DFT (PBEsol) run on Mg₂GeO₄ (R3̄) finished: highest Gamma-point phonon wavenumber of the calculated cell = 798.6 cm^-1
SevenNet-l3i5 (machine-learned potential) run on Y₈FeSb₃Te₃Se (R3̄m) finished: highest Gamma-point phonon wavenumber of the calculated cell = 165.5 cm^-1, mixing enthalpy with respect to R3̄m Y₈FeSb₃Te₄ and R3̄m Y₈FeSb₃Se₄ = 37.52 meV per atom
DFT-LDA run on Sn₄Te₃Se (Pm3̄m) (remark: doubtful: differences from other cells or methods may come from unequal k-meshes, smearings or other settings) finished: highest Gamma-point phonon wavenumber of the calculated cell = 106.8 cm^-1
SevenNet-l3i5 (machine-learned potential) run on Fe₇InCN (F4̄3m) finished: highest Gamma-point phonon wavenumber of the calculated cell = 660.6 cm^-1, mixing enthalpy with respect to Fm3̄m Fe₇InN₂ and Fm3̄m Fe₇InC₂ = -19.56 meV per atom
MACE-MPA-0 (machine-learned potential) run on Y₃ScAl₂In₂N₈ (P2/m) finished: highest Gamma-point phonon wavenumber of the calculated cell = 621.4 cm^-1
PET-MAD-S 1.6 (machine-learned potential) run on Sn₃Pb (I4̄2d) finished: highest Gamma-point phonon wavenumber of the calculated cell = 129.1 cm^-1, ΔH_mix from the I41/amd end members Sn and Pb = 6.734 meV per atom
AM05 run on MgCuAgTiS₄ (I4̄) finished: highest Gamma-point phonon wavenumber of the calculated cell = 415.9 cm^-1
SevenNet-0 (machine-learned potential) run on Pb₂GeO₄ (Fddd) finished: highest Gamma-point phonon wavenumber of the calculated cell = 657.0 cm^-1
MACE-MPA-0 (machine-learned potential) run on Ac₄Cu₂Ag₂O₄SeS₃ (Fmm2) finished: highest Gamma-point phonon wavenumber of the calculated cell = 487.8 cm^-1, mixing enthalpy with respect to I4mm Ac₄Cu₄O₄SeS₃ and I4mm Ac₄Ag₄O₄SeS₃ = 18.80 meV per atom
MACE-MPA-0 (machine-learned potential) run on Rb₄ICl₇ (Amm2) finished: highest Gamma-point phonon wavenumber of the calculated cell = 330.3 cm^-1
PET-OMat-S (machine-learned potential) run on PbCd₃Se₂TeS (Fmm2) finished: highest Gamma-point phonon wavenumber of the calculated cell = 245.8 cm^-1
PET-MAD-S 1.6 (machine-learned potential) run on Tl2TcFCl5 (I4mm) finished: highest Gamma-point phonon wavenumber of the calculated cell = 527.0 cm^-1
PET-OMat-S (machine-learned potential) run on SrPb₄SeS₄ (Imm2) finished: highest Gamma-point phonon wavenumber of the calculated cell = 221.0 cm^-1, mixing enthalpy with respect to Immm SrPb₄Se₅ and Immm SrPb₄S₅ = 0.716 meV per atom
vdW-DF3-opt1 run on NaLi2MoO3F3 (R3) (remark: doubtful) finished: highest Gamma-point phonon wavenumber of the calculated cell = 899.8 cm^-1
r2SCAN meta-GGA run on CaPb₃Ge₂O₈ (C2) finished: highest Gamma-point phonon wavenumber of the calculated cell = 769.5 cm^-1
PET-OMAD-S (machine-learned potential) run on rock salt ZrAs finished: highest Gamma-point phonon wavenumber of the calculated cell = 238.7 cm^-1
DFT (PBEsol) run on NbTe₄ (P4/mcc) finished: highest Gamma-point phonon wavenumber of the calculated cell = 227.1 cm^-1
MACE-MPA-0 (machine-learned potential) run on Mg₃ZnTe₄ (Cm) finished: highest Gamma-point phonon wavenumber of the calculated cell = 257.3 cm^-1
r2SCAN meta-GGA run on SnSiN2 (Ima2) finished: highest Gamma-point phonon wavenumber of the calculated cell = 916.7 cm^-1
PET-MAD-S 1.6 (machine-learned potential) run on PdPt₂F₉ (P321) finished: highest Gamma-point phonon wavenumber of the calculated cell = 552.7 cm^-1
PET-OMat-S (machine-learned potential) run on BaPtAuAsSb (P4/nmm) finished: highest Gamma-point phonon wavenumber of the calculated cell = 178.5 cm^-1
SevenNet-0 (machine-learned potential) run on CoRu₅Ni₂Cu₆ (Amm2) finished: highest Gamma-point phonon wavenumber of the calculated cell = 234.4 cm^-1, mixing enthalpy with respect to I4mm Co₃NiCu₃ and I4mm Ru₃NiCu₃ = 12.35 meV per atom
MACE-MPA-0 (machine-learned potential) run on ZrTaNb₉ (Cm) finished: highest Gamma-point phonon wavenumber of the calculated cell = 185.8 cm^-1, mixing enthalpy with respect to C2/m Ta₂Nb₉ and C2/m Zr₂Nb₉ = 5.928 meV per atom
MACE-MPA-0 (machine-learned potential) run on Rb4Al3In3 (Imm2) finished: highest Gamma-point phonon wavenumber of the calculated cell = 238.4 cm^-1
MACE-MPA-0 (machine-learned potential) run on Ca3Cu6As3Sb2P (P31m) finished: highest Gamma-point phonon wavenumber of the calculated cell = 290.3 cm^-1
PBEsol+D3 run on GaBSi4P2 (I-4) finished: highest Gamma-point phonon wavenumber of the calculated cell = 681.7 cm^-1
PET-OMat-S (machine-learned potential) run on Ge₅Se₃S₃ (Cm) finished: highest Gamma-point phonon wavenumber of the calculated cell = 271.1 cm^-1, mixing enthalpy with respect to C2/m Ge₅Se₆ and C2/m Ge₅S₆ = 0.097 meV per atom
PET-OMat-S (machine-learned potential) run on Pb₆Te₃SeS₂ (Pmmm) finished: highest Gamma-point phonon wavenumber of the calculated cell = 186.3 cm^-1
EAM (force field) run on MoW₃Pt₈ (C2/m) finished: highest Gamma-point phonon wavenumber of the calculated cell = 186.1 cm^-1, mixing enthalpy with respect to Immm WPt₂ and Immm MoPt₂ = -0.491 meV per atom
PET-OMAD-S (machine-learned potential) run on La₄RuCu₂Au (Pmm2) finished: highest Gamma-point phonon wavenumber of the calculated cell = 165.5 cm^-1, mixing enthalpy with respect to Pmm2 La₄RuCu₃ and Pmm2 La₄RuAu₃ = 17.09 meV per atom
EAM (force field) run on TaW₃Al₁₂ (Immm) finished: highest Gamma-point phonon wavenumber of the calculated cell = 299.8 cm^-1, mixing enthalpy with respect to I4/mmm TaAl₃ and I4/mmm WAl₃ = 0.020 meV per atom
SevenNet-0 (machine-learned potential) run on ZnSnSiO5 (C2/c) finished: highest Gamma-point phonon wavenumber of the calculated cell = 930.0 cm^-1